Calculated properties

Bi2O2Te in I4/mmm by the Bethe-Salpeter equation for an X-ray absorption spectrum (on r²SCAN's bands) -> σ_abs at the first O K-edge XAS peak (BSE) 2.79 Mb
CsNaY3(O2)F9 in Amm2 by the Bethe-Salpeter equation for an X-ray absorption spectrum (on r²SCAN's bands) -> σ_abs at the first O K-edge XAS peak (BSE) 5.80 Mb
(O2)NbF6 in Immm by the Bethe-Salpeter equation for an X-ray absorption spectrum (on r²SCAN's bands) -> σ_abs at the first O K-edge XAS peak (BSE) 6.02 Mb
K6(O2)Br4 in #167, element: O by the Bethe-Salpeter equation for an X-ray absorption spectrum (on r²SCAN's bands) -> σ_abs at the first O K-edge XAS peak (BSE) 5.08 Mb
Rb3KLi2Y2(O2)F10 in #15, element: O by the Bethe-Salpeter equation for an X-ray absorption spectrum (on r²SCAN's bands) -> σ_abs at the first O K-edge XAS peak (BSE) 5.80 Mb
SbNOF6 in #2 by the Bethe-Salpeter equation for an X-ray absorption spectrum (on r²SCAN's bands) -> σ_abs at the first O K-edge XAS peak (BSE) 9.95 Mb
(OF3)(PF6) in #173 by the Bethe-Salpeter equation for an X-ray absorption spectrum (on r²SCAN's bands) -> σ_abs at the first O K-edge XAS peak (BSE) 18.46 Mb
(NO2)B2F7 in C2/c, element: O by the Bethe-Salpeter equation for an X-ray absorption spectrum (on r²SCAN's bands) -> σ_abs at the first O K-edge XAS peak (BSE) 7.75 Mb